Computed values

potassium metaborate (R-3c) (gap: HSE06, wavelength: 589, thickness: 500) was studied in an independent-particle absorption spectrum (r²SCAN+rVV10, shifted to HSE06's gap), where its calculated absorption onset relative to the band gap equals 0.74 eV, its index of refraction n for 589 nm light equals 1.55 and its Δn(589 nm) equals 0.080. As measured, it has a refractive index of 1.45 (hexagonal, at 589 nm, along c).
Within an independent-particle absorption spectrum (r²SCAN, shifted to G0W0's gap), Na16O7Pd (Fm-3m) (gap: G0W0, wavelength: 589, thickness: 500) is found to have a calculated absorption onset relative to the band gap of 0.10 eV, an index of refraction n for 589 nm light of 2.11 and a Δn(589 nm) of 0.000.
Within r²SCAN+rVV10, CsCuSe3Ti (Cmc21) (gap: own, wavelength: 589, thickness: 500) is found to have a calculated absorption onset relative to the band gap of 0.10 eV, a calculated EP at the smallest direct gap of 0.04 eV, a spread of the absorption onset energy E_onset between polarisations of 0.54 eV, an abs. coeff. (589 nm) of 37.15 per μm, a maximum theoretical power conversion efficiency (PCE) of a solar absorber layer 500 nm thick of 15.1 % and an index of refraction n for 589 nm light of 2.74.
NaBr2(ClO2) (C2) (gap: HSE06, wavelength: 589, thickness: 500) was studied in an independent-particle absorption spectrum (r²SCAN, shifted to HSE06's gap), where its calculated absorption onset relative to the band gap equals 0.02 eV, its spread of the absorption onset energy E_onset between polarisations equals 0.11 eV, its abs. coeff. (589 nm) equals 0.00 per μm, its maximum theoretical power conversion efficiency (PCE) of a solar absorber layer 500 nm thick equals 7.4 %, its index of refraction n for 589 nm light equals 2.09 and its Δn(589 nm) equals 1.341.
Within an independent-particle absorption spectrum (PBEsol, shifted to HSE06's gap), CaLuAgS3 (C2/m) (gap: HSE06, wavelength: 589, thickness: 500) is found to have a calculated absorption onset relative to the band gap of 0.81 eV, an index of refraction n for 589 nm light of 2.87 and a Δn(589 nm) of 0.108.
Within an independent-particle absorption spectrum (r²SCAN+rVV10, shifted to HSE06's gap), BaCuNaO3 (Cmcm) (gap: HSE06, wavelength: 675, thickness: 500) is found to have a calculated absorption onset relative to the band gap of 0.06 eV, a spread of the absorption onset energy E_onset between polarisations of 0.10 eV and a maximum theoretical power conversion efficiency (PCE) of a solar absorber layer 500 nm thick of 26.4 %.
F6Li3Lu (R3) (gap: HSE06, wavelength: 589, thickness: 500) was studied in an independent-particle absorption spectrum (r²SCAN+rVV10, shifted to HSE06's gap), where its calculated absorption onset relative to the band gap equals 0.08 eV, its spread of the absorption onset energy E_onset between polarisations equals 0.03 eV, its abs. coeff. (589 nm) equals 0.00 per μm, its maximum theoretical power conversion efficiency (PCE) of a solar absorber layer 500 nm thick equals 0.0 %, its index of refraction n for 589 nm light equals 1.46 and its Δn(589 nm) equals 0.010.
Within an independent-particle absorption spectrum (r²SCAN+rVV10, shifted to HSE06's gap), CaSiN2 (Pna21) (gap: HSE06, wavelength: 589, thickness: 500) is found to have a calculated absorption onset relative to the band gap of 0.27 eV, an index of refraction n for 589 nm light of 2.11 and a Δn(589 nm) of 0.019.
Ge3OsRu (Pbcn) (gap: HSE06, wavelength: 589, thickness: 500) was studied in an independent-particle absorption spectrum (r²SCAN+rVV10, shifted to HSE06's gap), where its calculated absorption onset relative to the band gap equals 0.47 eV, its index of refraction n for 589 nm light equals 5.60 and its Δn(589 nm) equals 0.506.
Within an independent-particle absorption spectrum (PBE, shifted to HSE06's gap), Cl4IK3 (P-3m1) (gap: HSE06, wavelength: 589, thickness: 500) is found to have a calculated absorption onset relative to the band gap of 1.48 eV, a spread of the absorption onset energy E_onset between polarisations of 0.07 eV, an abs. coeff. (589 nm) of 0.00 per μm, a maximum theoretical power conversion efficiency (PCE) of a solar absorber layer 500 nm thick of 0.0 % and an Abbe coefficient of 22.8.